WVS₃Se in Imm2, #44 | r²SCAN+D3(BJ) | lattice parameter along the a axis 3.200 Å | unit cell dimension b 24.90 Å | unit-cell parameter c 5.542 Å
V₃C₂Si in P6₃/mmc, #194 | r²SCAN | lattice parameter along the a axis 2.921 Å | unit-cell parameter c 16.96 Å
Ta5Ru in C2/m | r²SCAN | lattice parameter along the a axis 10.32 Å | unit cell dimension b 3.250 Å | unit-cell parameter c 6.504 Å | density 16.19 g/cc | ⟨dNN⟩ 2.782 Å | β (conventional cell) 109.0 degrees
ordered Cd₀.₅Zn₀.₅S in Pmm2, #25, Se_S (next to 4 Cd), substitution level 1/12 | r²SCAN | lattice parameter along the a axis 3.972 Å | unit cell dimension b 12.16 Å | unit-cell parameter c 5.598 Å | average distance from the dopant site to its 4 nearest neighbors 2.613 Å | volume change per atom 1.057 %